Computed values

| Compound | Space group | System | experiment | Functional | Result |
|---|---|---|---|---|---|
| Pt2VSe6 | No. 164 | - | - | r²SCAN+rVV10 | density of states within about 0.2 eV of the Fermi level 0.388 states/eV per atom; spin polarisation near the Fermi level 64.96 %; largest spin moment on one atom 1.704 μB |
| CoRuZrSi2 | No. 119 | - | - | PBE | density of states within about 0.2 eV of the Fermi level 0.497 states/eV per atom; Drude plasma energy (mean over directions) 4.313 eV; Drude plasma energy (in the basal plane) 3.697 eV; Drude plasma energy (along c) 5.337 eV; resistivity times mean free path, ρλ (mean over directions) 13.64 10⁻¹⁶ Ω m²; resistivity times mean free path, ρλ (in the basal plane) 17.03 10⁻¹⁶ Ω m² |
| Sn2Au3Pd3 | No. 25 | - | - | RPBE | density of states within about 0.2 eV of the Fermi level 0.392 states/eV per atom |
| MoB-type WB | - | -3% biaxial strain in the (001) plane, other dimensions held | - | PBE | density of states within about 0.2 eV of the Fermi level 0.279 states/eV per atom |
| CrNbS4 | Cmmm | - | - | LDA | density of states within about 0.2 eV of the Fermi level 0.551 states/eV per atom; spin polarisation near the Fermi level 17.12 %; largest spin moment on one atom 2.132 μB |
| Zr2SiGe | No. 31 | - | - | AM05 | density of states within about 0.2 eV of the Fermi level 0.244 states/eV per atom |
| Pt2Ge | No. 194 | on the lattice of Ni2Ge | - | TPSS | density of states within about 0.2 eV of the Fermi level 0.389 states/eV per atom |
| Co3Ni3W2 | No. 38 | on the lattice of W2Rh3Co3 | - | LDA | density of states within about 0.2 eV of the Fermi level 0.883 states/eV per atom; largest spin moment on one atom 0.001 μB |
| CuCdO2 | No. 123 | - | - | r2SCAN | density of states within about 0.2 eV of the Fermi level 0.185 states/eV per atom; mean Fermi velocity 6.401 10⁵ m/s |
| B2 TiRu | Pm-3m | at 3 GPa | TiRu (B2, Pm-3m) at ambient pressure: melting point 2130 °C (congruent, approximate) | PBEsol | density of states within about 0.2 eV of the Fermi level 0.253 states/eV per atom; mean Fermi velocity 7.461 10⁵ m/s; melting point 2608 K |
| Re3SSe4Te | No. 8 | - | - | PBE+D3(BJ) | density of states within about 0.2 eV of the Fermi level 0.419 states/eV per atom |
| Zn2HgPAs | No. 99 | - | - | PBE | density of states within about 0.2 eV of the Fermi level 0.431 states/eV per atom |
| Ta2ZrB3 | No. 164 | - | - | PBEsol | density of states within about 0.2 eV of the Fermi level 0.263 states/eV per atom |
| 1T-CrS2 | - | - | - | rev-vdW-DF2 | density of states within about 0.2 eV of the Fermi level 0.663 states/eV per atom; mean Fermi velocity 2.702 10⁵ m/s; spin polarisation near the Fermi level 85.85 %; largest spin moment on one atom 2.302 μB |
| α-Cr | - | - | - | TPSS | density of states within about 0.2 eV of the Fermi level 0.671 states/eV per atom; mean Fermi velocity 5.459 10⁵ m/s |
| ZrHf | No. 187 | at 3 GPa | - | r2SCAN | density of states within about 0.2 eV of the Fermi level 0.745 states/eV per atom; mean Fermi velocity 3.707 10⁵ m/s |